First-principles data

When NbO10V3 (No. 1) is calculated with LC-ωPBE (remark: doubtful: it includes the strain energy of another functional's geometry), the formation energy referenced to the C2/m phases of Nb2O5 and V2O5 is 37.21 meV per atom.